First-principles data

MnFe₂Pt₂Pd₅ (P4mm), under biaxial strain of -2.4% in the (001) plane | GGA-PBEsol | a-axis lattice constant: 2.671 Å | c lattice constant: 19.30 Å | density: 13.14 g/cm^3 | mean NN distance: 2.635 Å | minimum first-shell distance around Fe: 2.611 Å | distance from iron to the furthest atom in its first coordination sphere: 2.671 Å
As4SO7 (P-1) | r2SCAN+D3(BJ) | formation energy: -1.10 eV/atom
PdTl2F6 (P-3m1) | GGA-PBEsol | frequency of the lowest Γ-point optical mode (negative values denote imaginary frequencies): 37.90 cm-1
CoAu₂In (Pmmm) | r²SCAN (remark: doubtful: it relaxed to a cell whose proportions differ from the given one's by over 8%) | νH: 0.398 | longitudinal wave velocity of the polycrystalline aggregate: 3.423 km/s | polycrystalline transverse sound velocity: 1.407 km/s | θD from elastic constants: 184.3 K